- amorphous 2:1:1 indium-gallium-zinc oxide, 11 O atoms (those within 4 Å of the defect) at interstitial H (charge -1; as H on metal; nearest metals Ga at 1.6 Å, In at 2.6 Å, Ga at 2.7 Å, Zn at 2.7 Å and Ga at 2.8 Å): r2SCAN (remark: not checked against measurements; a learned potential made the glass; usually not the lowest form at this charge; without the cell's charged background, about 0.2 eV higher per unit of positive charge) mean O 1s binding energy shift in the initial-state approximation, relative to the same atoms without the defect -0.17 eV
- In-Ga-O in the amorphous phase (In:Ga at. ratio 3:1), 14 O atoms (those within 4 Å of the defect) at an O vacancy holding one H (charge +1; as H on metal; the missing O was bonded to 4 In; nearest metals In at 2.0 Å, In at 2.2 Å, In at 2.4 Å, In at 2.6 Å and In at 3.3 Å): r2SCAN (remark: not checked against measurements; a learned potential made the glass; without the cell's charged background, about 0.2 eV higher per unit of positive charge) mean O 1s binding energy shift in the initial-state approximation, relative to the same atoms without the defect 0.16 eV